Calculated properties

Within HSE06 on r2SCAN geometries, an O atom (neighbours Ga at 1.83 Å (which has 4 O), Ga at 1.86 Å (3 O), Ga at 1.89 Å (4 O); 4.01 Å from the defect) at an O vacancy holding one H (charge 0; as H on metal; the missing O was bonded to 1 In, 1 Ga and 1 Zn; nearest metals Zn at 2.3 Å, Ga at 2.4 Å, In at 2.6 Å, Ga at 2.9 Å and Zn at 3.1 Å) in amorphous oxide with a metal composition of In:Ga:Zn = 1:4:1 (remark: a learned potential made the glass; this form is never the stable one in HSE06) is found to have a s-projected atomic spin population (PAW sphere) of 0.007 electrons and a p-orbital spin population in the atom's PAW sphere of 0.063 electrons.